First-principles data

At the harmonic transition-state theory on optB88-vdW//rev-vdW-DF2 level, formation of cyclo[CCCH2CH2CCCH2CH]* and H* from cyclo[CCCH2CH2CCCH2CH2]* on the Ir(211) facet (remark: the same calculation in rev-vdW-DF2 missed its lab check on barriers) shows a log10 of the forward rate constant in s⁻¹ (200 °C) of 7.1, a log10 of the forward rate constant in s⁻¹ (300 °C) of 8.1, a log10 of the forward rate constant in s⁻¹ (400 °C) of 8.9 and a log10 of the backward rate constant in s⁻¹ (300 °C, per site at unit coverages) of 3.6. At the harmonic transition-state theory on RPBE//rev-vdW-DF2 level, *MoO(OH)I2 + *H → *MoOI2 + *H2O on Mo(111) (remark: the barrier may be far too high, as the path may not begin at the reactant's lowest pose; probably too high; only an estimate, as no saddle converged) shows a log10 of the forward rate constant in s⁻¹ (200 °C, per site at unit coverages) of -12.4, a log10 of the forward rate constant in s⁻¹ (300 °C, per site at unit coverages) of -7.8 and a log10 of the forward rate constant in s⁻¹ (400 °C, per site at unit coverages) of -4.5. According to harmonic transition-state theory on r2SCAN+rVV10//rev-vdW-DF2, Co(CH2CHCH2)* → Co* + CH2CHCH2* on the Co/Si-terminated CoSi(100) surface (remark: the same calculation in rev-vdW-DF2 missed its lab check on barriers; the energy of spin polarization is rev-vdW-DF2's; may be too high, as its change with spin is borrowed; DFT didn't follow the whole path; the slab's lower magnetic state isn't used) has a log10 of the forward rate constant in s⁻¹ (200 °C) of -3.2, a log10 of the forward rate constant in s⁻¹ (300 °C) of -0.5, a log10 of the forward rate constant in s⁻¹ (400 °C) of 1.5 and a log10 of the backward rate constant in s⁻¹ (300 °C, per site at unit coverages) of 6.5. At the harmonic transition-state theory on optB88-vdW//rev-vdW-DF2 level, the reaction CH3CH2OH* → CH3CHOH* + H* on Ru(0001) precovered with 1.9 (EtCp) per nm² (1.59 nm² cell) (remark: the same calculation in rev-vdW-DF2 missed its lab check on clean surfaces' barriers) shows a log10 of the forward rate constant in s⁻¹ (200 °C) of 2.9, a log10 of the forward rate constant in s⁻¹ (300 °C) of 4.7, a log10 of the forward rate constant in s⁻¹ (400 °C) of 5.9, a log10 of the backward rate constant in s⁻¹ (300 °C, per site at unit coverages) of 3.2 and a log10 of the reaction probability per collision from the gas (300 °C, if the layer doesn't block it) of -5.9. At the harmonic transition-state theory on r2SCAN+rVV10//rev-vdW-DF2 level, H atom transfer from adsorbed MoO(OH)Br2 to the Si-terminated Mo3Si(110) surface, leaving MoO2Br2* (remark: the same calculation in rev-vdW-DF2 missed its lab check on barriers) shows a log10 of the forward rate constant in s⁻¹ (200 °C) of 1.2, a log10 of the forward rate constant in s⁻¹ (300 °C) of 3.3, a log10 of the forward rate constant in s⁻¹ (400 °C) of 4.8 and a log10 of the backward rate constant in s⁻¹ (300 °C, per site at unit coverages) of 2.6. At the harmonic transition-state theory on rev-vdW-DF2 level, the reaction SiF3N(CH3)2* → N(CH3)2* + SiF3* on Si-terminated IrSi(011) (axes b < a < c) (remark: this method missed its lab check on barriers) shows a log10 of the forward rate constant in s⁻¹ (200 °C) of 9.8, a log10 of the forward rate constant in s⁻¹ (300 °C) of 10.2, a log10 of the forward rate constant in s⁻¹ (400 °C) of 10.5, a log10 of the backward rate constant in s⁻¹ (300 °C, per site at unit coverages) of 1.5 and a log10 of the reaction probability per collision from the gas (300 °C) of -0.3. At the harmonic transition-state theory on rev-vdW-DF2 level, the Langmuir–Hinshelwood step cyclo[C(O)CH2CHCHCHCH2CH2CH](a) + O(a) → cyclo[C(O)CH2CHCHCHCHCH2CH](a) + OH(a) over Cu(111) (remark: this method missed its lab check on barriers) shows a log10 of the forward rate constant in s⁻¹ (200 °C, per site at unit coverages) of 8.9, a log10 of the forward rate constant in s⁻¹ (300 °C, per site at unit coverages) of 9.6, a log10 of the forward rate constant in s⁻¹ (400 °C, per site at unit coverages) of 10.1 and a log10 of the backward rate constant in s⁻¹ (300 °C, per site at unit coverages) of 5.9. According to harmonic transition-state theory on RPBE//rev-vdW-DF2, the elementary step *SiCl2N(C(CH3)(NCH(CH3)2))(CH(CH3)2) → *SiCl2 + *iPr-amd on the Si termination of CoSi2(111) (iPr-amd: N,N'-diisopropylacetamidinate) has a log10 of the forward rate constant in s⁻¹ (200 °C) of -0.3, a log10 of the forward rate constant in s⁻¹ (300 °C) of 1.9, a log10 of the forward rate constant in s⁻¹ (400 °C) of 3.5 and a log10 of the backward rate constant in s⁻¹ (300 °C, per site at unit coverages) of 1.9. According to harmonic transition-state theory on rev-vdW-DF2, loss of one H from AlH2(N(CH3)2)* to form AlH(N(CH3)2)* and H* on mixed Al/Ir-terminated IrAl(110) (remark: this method missed its lab check on barriers; a bond is so stretched that an adsorbate may be little more than its pieces) has a log10 of the forward rate constant in s⁻¹ (200 °C) of 12.4, a log10 of the forward rate constant in s⁻¹ (300 °C) of 12.6, a log10 of the forward rate constant in s⁻¹ (400 °C) of 12.8 and a log10 of the backward rate constant in s⁻¹ (300 °C, per site at unit coverages) of 10.0. At the harmonic transition-state theory on rev-vdW-DF2 level, the reaction Rh(hfac)* → Rh(CF3C(O)CC(CF3)O)* + H* on Rh(111) (hfac: hexafluoroacetylacetonate) (remark: this method missed its lab check on barriers) shows a log10 of the forward rate constant in s⁻¹ (200 °C) of 3.8, a log10 of the forward rate constant in s⁻¹ (300 °C) of 5.5, a log10 of the forward rate constant in s⁻¹ (400 °C) of 6.6 and a log10 of the backward rate constant in s⁻¹ (300 °C, per site at unit coverages) of 4.0. According to harmonic transition-state theory on r2SCAN+rVV10//rev-vdW-DF2, the reaction Ta(HBr)N* → TaN* + HBr* on N-terminated ε-TaN(10-11) (remark: the same calculation in rev-vdW-DF2 missed its lab check on barriers; further bonds break past the saddle) has a log10 of the forward rate constant in s⁻¹ (200 °C) of 2.6, a log10 of the forward rate constant in s⁻¹ (300 °C) of 4.4, a log10 of the forward rate constant in s⁻¹ (400 °C) of 5.6 and a log10 of the backward rate constant in s⁻¹ (300 °C, per site at unit coverages) of 2.7. According to harmonic transition-state theory on RPBE//rev-vdW-DF2, the reaction SiH2CH2CHCH2* → CH2CHCH2* + SiH2* on Si-terminated PtSi(011) (axes b < a < c) has a log10 of the forward rate constant in s⁻¹ (200 °C) of 5.9, a log10 of the forward rate constant in s⁻¹ (300 °C) of 7.4, a log10 of the forward rate constant in s⁻¹ (400 °C) of 8.4 and a log10 of the backward rate constant in s⁻¹ (300 °C, per site at unit coverages) of 8.3. According to harmonic transition-state theory on RPBE//rev-vdW-DF2, CCCCC(a) → CCC(a) + C2(a), RhAl(110), Al/Rh termination has a log10 of the forward rate constant in s⁻¹ (200 °C) of -7.4, a log10 of the forward rate constant in s⁻¹ (300 °C) of -4.0, a log10 of the forward rate constant in s⁻¹ (400 °C) of -1.6 and a log10 of the backward rate constant in s⁻¹ (300 °C, per site at unit coverages) of 2.0. According to harmonic transition-state theory on rev-vdW-DF2, the reaction Ti(N(CH3)2)4* → Ti(CH3NCH2)(N(CH3)2)3* + H* on Al-terminated Al3Ti(110) (remark: this method missed its lab check on barriers; the barrier may be too low, as DFT didn't follow the whole path) has a log10 of the forward rate constant in s⁻¹ (200 °C) of 2.0, a log10 of the forward rate constant in s⁻¹ (300 °C) of 4.1, a log10 of the forward rate constant in s⁻¹ (400 °C) of 5.5, a log10 of the backward rate constant in s⁻¹ (300 °C, per site at unit coverages) of 4.0 and a log10 of the reaction probability per collision from the gas (300 °C) of -6.4. According to harmonic transition-state theory on rev-vdW-DF2, the conversion of adsorbed TaI5 and adsorbed AlI2 into adsorbed TaI4 and adsorbed AlI3 on Al-terminated Al3Ta(110) (remark: this method missed its lab check on barriers) has a log10 of the forward rate constant in s⁻¹ (200 °C, per site at unit coverages) of 13.0, a log10 of the forward rate constant in s⁻¹ (300 °C, per site at unit coverages) of 13.1, a log10 of the forward rate constant in s⁻¹ (400 °C, per site at unit coverages) of 13.1 and a log10 of the backward rate constant in s⁻¹ (300 °C, per site at unit coverages) of -1.3. According to harmonic transition-state theory on r2SCAN+rVV10//rev-vdW-DF2, the reaction CH3CH(CH3)NCHCHO* + O* → CH3CH(CH3)NCHCO* + OH* on Ni(111) (remark: the same calculation in rev-vdW-DF2 missed its lab check on barriers) has a log10 of the forward rate constant in s⁻¹ (200 °C, per site at unit coverages) of 2.4, a log10 of the forward rate constant in s⁻¹ (300 °C, per site at unit coverages) of 4.3, a log10 of the forward rate constant in s⁻¹ (400 °C, per site at unit coverages) of 5.6 and a log10 of the backward rate constant in s⁻¹ (300 °C, per site at unit coverages) of 3.1. According to harmonic transition-state theory on rev-vdW-DF2, the splitting of surface-bound Al(N(CH3)2)3I into the adsorbates Al(N(CH3)2)3 and I on θ-CuAl2(001) terminated by aluminum (remark: this method missed its lab check on barriers) has a log10 of the forward rate constant in s⁻¹ (200 °C) of 4.9, a log10 of the forward rate constant in s⁻¹ (300 °C) of 6.4, a log10 of the forward rate constant in s⁻¹ (400 °C) of 7.5 and a log10 of the backward rate constant in s⁻¹ (300 °C, per site at unit coverages) of 5.4. At the harmonic transition-state theory on RPBE//rev-vdW-DF2 level, the reaction CH3C(CH)CH2* → CH3CCH2* + CH* on N/Ti-terminated TiN(100) shows a log10 of the forward rate constant in s⁻¹ (200 °C) of -8.3, a log10 of the forward rate constant in s⁻¹ (300 °C) of -4.6, a log10 of the forward rate constant in s⁻¹ (400 °C) of -2.1 and a log10 of the backward rate constant in s⁻¹ (300 °C, per site at unit coverages) of 6.2. At the harmonic transition-state theory on r2SCAN+rVV10//rev-vdW-DF2 level, the reaction MoF5* + Si* → MoF4* + SiF* on Si-terminated hexagonal MoSi2(10-11) (remark: the same calculation in rev-vdW-DF2 missed its lab check on barriers; the surface itself rearranges; further bonds break past the saddle) shows a log10 of the forward rate constant in s⁻¹ (200 °C, per site at unit coverages) of -0.1, a log10 of the forward rate constant in s⁻¹ (300 °C, per site at unit coverages) of 2.3, a log10 of the forward rate constant in s⁻¹ (400 °C, per site at unit coverages) of 3.9 and a log10 of the backward rate constant in s⁻¹ (300 °C, per site at unit coverages) of -1.6. At the harmonic transition-state theory on RPBE//rev-vdW-DF2 level, the reaction Ru(CH3CH(CH2)CH3)Cl3* + H* → RuCl3* + CH3CH(CH3)CH3* on Al-terminated RuAl(100) (remark: a lower minimum lies just before the saddle) shows a log10 of the forward rate constant in s⁻¹ (200 °C, per site at unit coverages) of 9.8, a log10 of the forward rate constant in s⁻¹ (300 °C, per site at unit coverages) of 10.5 and a log10 of the forward rate constant in s⁻¹ (400 °C, per site at unit coverages) of 10.9. At the harmonic transition-state theory on r2SCAN+rVV10//rev-vdW-DF2 level, the reaction CH3NCH2CH2N* → CH2NCH2CH2N* + H* on Al/Ni-terminated NiAl(110) (remark: the same calculation in rev-vdW-DF2 missed its lab check on barriers) shows a log10 of the forward rate constant in s⁻¹ (200 °C) of 2.5, a log10 of the forward rate constant in s⁻¹ (300 °C) of 4.5, a log10 of the forward rate constant in s⁻¹ (400 °C) of 5.8 and a log10 of the backward rate constant in s⁻¹ (300 °C, per site at unit coverages) of 5.1. At the harmonic transition-state theory on r2SCAN+rVV10//rev-vdW-DF2 level, the reaction Al(N(CH3)2)(MeCp)* → Al(MeCp)* + N(CH3)2* on Al/Sc-terminated Al3Sc(111) (remark: the same calculation in rev-vdW-DF2 missed its lab check on barriers) shows a log10 of the forward rate constant in s⁻¹ (200 °C) of 5.6, a log10 of the forward rate constant in s⁻¹ (300 °C) of 7.0, a log10 of the forward rate constant in s⁻¹ (400 °C) of 8.0 and a log10 of the backward rate constant in s⁻¹ (300 °C, per site at unit coverages) of 7.6. According to harmonic transition-state theory on rev-vdW-DF2, the loss of one H atom from adsorbed NHN to the W(110) surface, leaving N2* and H* (remark: this method missed its lab check on barriers) has a log10 of the forward rate constant in s⁻¹ (200 °C) of 2.4, a log10 of the forward rate constant in s⁻¹ (300 °C) of 4.3, a log10 of the forward rate constant in s⁻¹ (400 °C) of 5.7 and a log10 of the backward rate constant in s⁻¹ (300 °C, per site at unit coverages) of -0.4. According to harmonic transition-state theory on RPBE//rev-vdW-DF2, splitting of CH3OH* into co-products CH3* and OH* on the (0001) face of cobalt (remark: the path may rise further; a lower path, on which other bonds change too, may exist; only an estimate, as no saddle converged) has a log10 of the forward rate constant in s⁻¹ (200 °C) of -0.6, a log10 of the forward rate constant in s⁻¹ (300 °C) of 1.5, a log10 of the forward rate constant in s⁻¹ (400 °C) of 3.0, a log10 of the backward rate constant in s⁻¹ (300 °C, per site at unit coverages) of -3.1 and a log10 of the reaction probability per collision from the gas (300 °C) of -14.8.